First-principles data

## In₂Al₂NSb₃ in #38
rSCAN results
remark: doubtful: it includes the strain energy of another functional's geometry
E_f: -0.16 eV/atom

## SiP in #166
HSE06+D3(BJ) results
E_f: -0.15 eV/atom
experiment: SiP (Cmc21): formation enthalpy = -61.9 kJ/mol, or -0.321 eV/atom (298 K)

## MgZn₅CdSe₇ in #8
DFT-PBEsol results
E_f: -0.72 eV/atom

## HfMoB₄ in #71
optB86b-vdW results
E_f: -0.69 eV/atom

## CsRbLi₄F₆ in #65
DFT-r2SCAN results
E_f: -3.03 eV/atom

## ZrTi₂SSe₅ in #156
DFT-PBEsol results
remark: doubtful: it includes the strain energy of another functional's geometry
E_f: -1.22 eV/atom

## CuAl₃ in #221
PET-OMAD-S (machine-learned potential) results
E_f: -0.03 eV/atom

## Hf2GaC in R-3m
DFT-HSE06 results
remark: doubtful: it includes the strain energy of another functional's geometry
E_f: -0.84 eV/atom

## CuSiAsS in #160
AM05 results
remark: doubtful: it includes the strain energy of another functional's geometry
E_f: -0.24 eV/atom

## NiPtBr₆ in #148
DFT-PBEsol results
remark: not the ground state
E_f: -0.39 eV/atom

## Mo₂B₃ in #44
DFT-HSE06 results
E_f: -0.41 eV/atom

## InGaB₂P₃Sb in #8
DFT-HSE06 results
E_f: -0.03 eV/atom

## Zr2TiNi in P4/mmm
DFT (LDA) results
E_f: -0.19 eV/atom

## Sr₃Ga₂As₄ in #15
PET-MAD-S 1.6 (machine-learned potential) results
E_f: -1.06 eV/atom

## CdSnAsSb in #160
DFT-HSE06 results
E_f: -0.13 eV/atom

## CaCdCu in #129
DFT-r2SCAN results
E_f: -0.13 eV/atom